1. Sr2YBiO2Te3 (space group Cm, no. 8), (001)-plane biaxial strain: +2.4%: hybrid DFT (HSE06) computed band gap 2.45 eV
2. Y5O7 (space group C2/m, no. 12), uniaxial strain ∥ [010]: +3%: PET-OMat-S (machine-learned potential) elastic strain energy 6.902 meV/atom, stress along the uniaxial loading direction (positive for tension) 5.225 GPa
3. Sr2Mg2ZnIn3Si4 (space group Cm): hybrid DFT (HSE06) average DOS within approximately ±0.4 eV of the Fermi level 0.204 states/eV per atom
4. Li2MnTeO6 (space group R3, no. 146), spin spiral with a rotation angle of 120°: hybrid DFT (HSE06) max. atomic spin moment ms 2.928 μB, energy relative to the ferromagnetically initialized state 7.064 meV per Mn atom
5. MnTiF6 (space group P-1, no. 2), (010)-plane biaxial strain: -3%: BLYP (remark: doubtful) average electron effective mass 3.27 mₑ
6. Pu2Pt2Sn (space group P4/mbm, no. 127): PET-OMat-S (machine-learned potential) atomic volume 22.6 Å3/atom
7. ZrWNbC3 (space group P3m1, no. 156): DFT-PBEsol atomic volume 11.2 Å3/atom
8. La4PTe2Se (space group P2/m, no. 10): BEEF-vdW average DOS within approximately ±0.2 eV of the Fermi level 0.533 states/eV per atom
9. CuTi (space group Pm-3m, no. 221), at the lattice parameters of CuZr: WC (remark: doubtful) magnetic moment 0.47 μB per atom
10. Ta2TiMoSi4 (space group Pmm2, no. 25), uniaxially strained by +1% along [010], zero transverse strain: DFT (LDA) average DOS within approximately ±0.2 eV of the Fermi level 0.432 states/eV per atom, elastic strain energy 1.769 meV/atom, stress along the uniaxial loading direction (positive for tension) 3.626 GPa
11. Y2PdGe (space group P21/m): OFR2 (remark: doubtful: it includes the strain energy of another functional's geometry) formation energy per atom -0.95 eV/atom
12. Pb7SSe4Te2 (space group R-3m, no. 166), uniaxial strain ∥ [11-20]: -0.8%: DFT (r2SCAN) (remark: doubtful) mh* (harmonic average over directions) 0.141 mₑ
13. SnPbSSe (space group Pmmn, no. 59): PET-OMat-S (machine-learned potential) formation energy per atom -0.48 eV/atom
14. Al4N3P (space group R3m, no. 160): DFT (r2SCAN) atomic volume 12.4 Å3/atom
15. CoGaGe (space group Pnma, no. 62): DFT (LDA) computed band gap 0.00 eV
16. Mo3Cr2C2N3 (space group I4mm): DFT-PBEsol magnetic moment 0.38 μB per atom
17. Hg5ZnSTe5 (space group P3m1, no. 156): hybrid DFT (HSE06) (remark: doubtful: it includes the strain energy of another functional's geometry) formation energy per atom -0.29 eV/atom
18. MnTiSb2 (space group P-3m1, no. 164), ↑↑ spin arrangement: MS-B86bl (remark: doubtful) atomic volume 21.3 Å3/atom
19. Ag2Cu4Pt (space group Imm2, no. 44), uniaxial strain ∥ [100]: +1.2%: DFT (r2SCAN) atomic volume 13.8 Å3/atom
20. Ti3Sn (space group Pm-3m, no. 221), at the lattice parameters of Sc3Sn: WC magnetic moment 0.53 μB per atom
21. Te2O3F2 (space group P-1, no. 2), uniaxial strain ∥ [100]: +3.6%: r2SCAN+D3(BJ) median ħω of optical transitions 7.400 eV, elastic strain energy 1.332 meV/atom, stress along the uniaxial loading direction (positive for tension) 1.032 GPa
22. WNbO4 (space group I4_1md, no. 109): hybrid DFT (HSE06) average DOS within approximately ±0.4 eV of the Fermi level 0.259 states/eV per atom
23. Ba3SrAu2O (space group C2/m, no. 12), uniaxial strain ∥ [010]: +0.5%: vdW-DF-cx average DOS within approximately ±0.2 eV of the Fermi level 0.746 states/eV per atom
24. Mg2ZrRh4Ge (space group P4/mmm, no. 123): DFT-PBEsol K0 173 GPa